Calculated properties

r2SCAN predicts that P-4m2 InAlP₂ with 3.4×10²⁰ Sn atoms/cm³ occupying 3.12% of the In positions (ordered alloy, periodically repeated neutral dopants, lattice constants fixed at the undoped r2SCAN values, no SOC) (remark: not checked against measurements; its carriers are neither clearly free nor bound) has a Γ→Z conduction valley energy at fraction 0.21 relative to the conduction band edge (undoped host) of 0.133 eV, a change in the conduction valley energy at 0.21 of the Γ→Z path relative to the band edge due to doping of 0.052 eV, a height of the R conduction valley above the conduction band minimum, undoped host of 0.264 eV and a change upon doping in the energy offset of the R conduction valley from the CBM of 0.069 eV. r2SCAN+rVV10 predicts that a CuInP₂S₆-type monolayer of AgLaP₂Se₆ (paraelectric phase, fully relaxed) (remark: not checked against measurements) has a relative energy with respect to the polar structure of 104.12 meV per 10-atom cell. LAK on r2SCAN geometries gives In₂O₃:Cl (Ia-3, [Cl] = 4.8×10²⁰ cm⁻³, 1.04% of O sites) (non-SOC calculation, ordered array of neutral impurities, host at its undoped r2SCAN lattice constants) (remark: not checked against measurements) a VBM energy of the doped crystal relative to the pristine VBM, after alignment at the host cores of -0.015 eV, a remaining spectral weight at the top of the valence band of 97 %, a proportion of the VBM wavefunction residing on Cl of 0.1 %, an EC(doped) − EC(undoped) with the host cores aligned of -0.002 eV, a band-unfolding weight of the CBM state of 99 % and a Cl-projected weight of the conduction-band edge of 0.4 %. HSE06-D3(BJ)//r2SCAN+rVV10 gives the reaction O-H* + O-SnMe3* → (O)2SnMe2* + CH4 (later ligand exchange; following O-H* + SnMe4 → O-SnMe3* + CH4; the grafted Sn is bonded to one O of the surface) on a-SiO₂ slab with a surface OH concentration of 4.1 per nm² (computational cell spanning 1.45 nm^2) (remark: not checked against measurements; may be largely strain; one patch of a glass that a learned potential made) an energy of the separated products relative to the initial state of -0.16 eV, a ΔE_rxn to the adsorbed products, prior to product desorption of -0.39 eV and a gaseous product desorption energy of 0.23 eV. r2SCAN+rVV10 gives the etch step (*Si)2(*SiH)Si(NH2) + HCl(g) → (*Si)2SiCl(NH2) + *SiH2 (HCl breaking the Si-Si dimer bond) on Si(100)-(2×1), with one NH2 and one H on each dimer, and every NH2 on the same side of the row (1.18 nm² cell) (remark: a proton is already shared or passed in the adsorbed state) a ΔE_ZPE, adsorbed reactant to TS of -0.22 eV and a ZPE(adsorbed reactant state) − ZPE(separated reactants) of 0.18 eV. HSE06 predicts that the P_Si–Hᵢ pair in zircon-type ZrSiO₄ (q = -1, S = 1/2, approximately C1 symmetry) (remark: this charge is never the stable one) has a total spin-up minus spin-down population of the H atoms of 0.00 electrons, a total spin-up minus spin-down population of the O atoms of 0.21 electrons, a total spin-up minus spin-down population of the P atoms of 0.01 electrons, a total spin-up minus spin-down population of the Si atoms of 0.02 electrons and a total spin-up minus spin-down population of the Zr atoms of 0.76 electrons. LDA predicts that BaTiO₃ perovskite with 4 Ba→K and 4 Ti→Ta substitutions per 8 formula units (single quasirandom supercell relaxed to zero stress, Cc, pseudocubic axes ordered a ≤ b ≤ c) (remark: not checked against measurements; the cell is polar, so this may be a frozen ferroelectric's response; includes local shifts around the defects) has an ionic dipole moment per unit volume from formal charges of 10.2 μC/cm2. r2SCAN with half a core hole predicts that an O atom (neighbours Ga at 1.87 Å (which has 5 O), Ga at 1.92 Å (4 O), In at 2.33 Å (6 O), In at 2.45 Å (6 O); 1.84 Å from the defect) at an O vacancy (charge +2; the missing O was bonded to 3 In and 1 Ga; nearest metals In at 2.1 Å, Ga at 2.4 Å, In at 2.5 Å, In at 2.7 Å and Ga at 3.3 Å) in non-crystalline In-Ga oxide of metal composition In:Ga = 3:1 (remark: such values missed their lab check; a learned potential made the glass) has an O K-edge XANES onset shift (same atom, with defect minus without) of -0.19 eV and a centre-of-gravity shift of the O K-edge absorption spectrum with respect to the same atom in the defect-free cell of -0.27 eV. r2SCAN gives vacancy-mediated migration of Ir in AuAl₂ (Fm-3m) (Al-substitutional, in a pair with V_Al, rich limits at Δμi = 0 or zero vacancy formation energy, whichever is reached first, without other compounds) (remark: this method missed its lab check; diffusion in real samples may be far faster) a diffusion activation energy at the equilibrium vacancy concentration under Au-rich conditions of 1.88 eV and a diffusion activation energy at the equilibrium vacancy concentration under Al-rich conditions of 2.60 eV. r2SCAN+rVV10 predicts that the reaction Hf-O + HCl → Hf-Cl + H-O of one molecule with one Hf-O bond in amorphous Hf2Si2O5N2 (at one 1.96 Å bond picked for a low product, with the attacked Hf bonded to 6 O, and the leaving O to 2 Hf at an angle of 147° to the bond) (remark: this method missed its lab check on reaction energies; a learned potential made the glass; other bonds change too; the search is unsure in glasses with a metal; the molecule splits at another bond first; the attacked bond doesn't fully break) has a ΔG of reaction at 25 °C, 1 bar per gas of -1.34 eV, a ΔG of reaction at 400 °C, 1 bar per gas of -0.73 eV and a ΔG of reaction at 900 °C, 1 bar per gas of 0.05 eV. LAK on r2SCAN geometries predicts that an O atom (of a hydroxyl; neighbours Ga at 2.02 Å (which has 3 O), Zn at 2.03 Å (5 O), Ga at 2.12 Å (5 O); H at 0.997 Å; 1.0 Å from the defect) at interstitial H (charge -1; as a hydroxyl; nearest metals Ga at 2.5 Å, Zn at 2.5 Å, Zn at 2.6 Å, Ga at 2.7 Å and In at 2.9 Å) in amorphous In-Ga-Zn oxide (In:Ga:Zn = 1:3:2) (remark: such values missed their lab check; a learned potential made the glass; metals trap two of the electrons, and in HSE06 such forms are almost never as stable as charge +1; includes a lasting rearrangement of the glass) has a NQCC C_Q for ¹⁷O of -4.49 MHz and an EFG tensor asymmetry of 0.18. HSE06 gives the C vacancy (V_C) near the SiO₂/4H-SiC(11-20) interface (5.3 Å inside the 4H-SiC as measured from interface 1, site with 4 bonds to Si) (remark: one site in one model) a M_tot (spin) for charge state +2 of 0.00 Bohr magnetons and a R_min(Si-Si) across the vacancy (charge +2) of 3.24 Å. HISS gives an O vacancy with added F near the interface of amorphous Al2O3 on amorphous SiO2 (0.5 Å into the amorphous SiO2 from interface 1) (remark: one site in one model; not checked against measurements) a binding energy with respect to atomic F (positive = exothermic binding), q = 0 → 0 of 3.81 eV. r2SCAN+rVV10//rev-vdW-DF2 predicts that MoHCp(CO)3 adsorbed on Mo(110) precovered with 1.7 (Cp) per nm² (periodic surface cell of 1.75 square nanometres) (remark: the same calculation in rev-vdW-DF2 missed its lab check on clean surfaces; an adsorbed state may be short-lived; it may split as it lands) has an adsorption energy ΔE_ads (exothermic negative) of -6.19 eV. r2SCAN+rVV10 predicts that the band of the antisymmetric Zn-O stretch of O bonded to four Zn (8 modes per cell) on fluorinated wurtzite ZnO(10-10), with 11.9 F per nm² (1.3 nm² cell) (remark: such values missed their lab check in r2SCAN+rVV10) has a harmonic vibrational frequency (intensity-weighted average) of 519 cm-1. RPBE//r2SCAN+rVV10 gives the reaction O-H* + HfCl4 → O-HfCl3* + HCl (first ligand exchange) on hydroxylated m-HfO₂(-111), OH_t = 2.3 nm⁻² and OH_br = 2.3 nm⁻² (t = terminal, br = bridging) (1.31 nm² simulation cell) (remark: r2SCAN+rVV10 missed its lab check on barriers) an overall energy barrier including desorption (largest rise from any state to a later one) of 0.94 eV. r2SCAN gives a Ta_Ba center in rhombohedral BaTiO₃ (remark: the spin is unsure) an unpaired electron count at charge +3 of 0.0 and an unpaired electron count at charge +2 of 1. RPBE//rev-vdW-DF2 predicts that CH₃CHI(ads) on Ru(0001) at a preadsorbed hfac coverage of 1.3 nm⁻² (1.59 nm² cell, hfac: hexafluoroacetylacetonate) (remark: the same calculation in rev-vdW-DF2 missed its lab check on clean surfaces) has a formation energy referenced to gas-phase CH₄, HI and H₂ of 1.58 eV. binary-encounter-Bethe (BEB) theory on G0W0 levels//ωB97X-D3(BJ) predicts that gaseous POI2 (name: diiodooxophosphorus) (remark: not checked against measurements) has an electron energy at the peak of the ionisation cross section of 62 eV. rev-vdW-DF2 on r2SCAN+rVV10 geometries predicts that the reaction Sn-O + NH3 → Sn-NH2 + H-O of one molecule with one Sn-O bond in amorphous ZnSnO3 (at one 2.04 Å bond picked as typical, with the attacked Sn bonded to 6 O, and the leaving O to 2 Sn and 1 Zn at angles of 127° and 128° to the bond) (remark: the same calculation in r2SCAN+rVV10 missed its lab check on reaction energies; a learned potential made the glass; other bonds change too; the search is unsure in glasses with a metal; includes a lasting rearrangement of the glass) has an energy change on reaction, starting from the free gas and the gas-free glass (negative when favoured) of 1.29 eV. r2SCAN+rVV10 predicts that the etch step (*N)3SiF + H(g) → (*N)2SiF• + *NH (H• breaking the Si-N back bond, from the N side) on amorphous Si₃N₄ surface with 4.3 F/nm² and 4.3 NH/nm² (initial bond lengths at the reacting Si: Si–F 1.58, Si–N 1.73, 1.77 and 1.80 Å, cleaved bond 1.73 Å, 1.16 nm² supercell) (remark: not checked against measurements; its edge-sharing tetrahedra may be unusually reactive; one patch of a glass that a learned potential made; one site of one small amorphous model; other bonds change too; the surface is metastable, as it has a lower form) has a reaction energy from separated reactants to product of 1.10 eV. rev-vdW-DF2 gives the elementary step Si₂H₆* → SiH₃SiH₂* + H* on the Si termination of tetragonal MoSi₂(112) at 5.6 nm⁻² I precoverage (periodic surface cell of 1.24 square nanometres) (remark: not checked against measurements; the surface itself rearranges; the layer rearranges into a higher form than its reference, and a lower one may exist; the search may have missed a lower arrangement of the layer) an energy of reaction with all species adsorbed separately of -0.06 eV. binary-encounter-Bethe (BEB) theory on G0W0 levels//ωB97X-D3(BJ) predicts that gaseous Nb(NMe2)5 (name: pentakis(dimethylamido)niobium) (remark: not checked against measurements) has a total electron ionization cross section at 8 eV of 0.339 Å², a total electron ionization cross section at 10 eV of 2.14 Å², a total electron ionization cross section at 12 eV of 4.42 Å², a total electron ionization cross section at 15 eV of 9.67 Å², a total electron ionization cross section at 20 eV of 21.0 Å² and a total electron ionization cross section at 30 eV of 36.9 Å². RPBE//rev-vdW-DF2 predicts that the reaction SiH2Cl2* → SiH2Cl* + Cl* on Ni-terminated δ-Ni2Si(100) (axes b < a < c) precovered with 2.9 CH2CHCH2 per nm² (1.05 nm² cell) (remark: not checked against measurements; the layer rearranges into a higher form than its reference, and a lower one may exist) has an energy of reaction with all species adsorbed separately of -0.02 eV.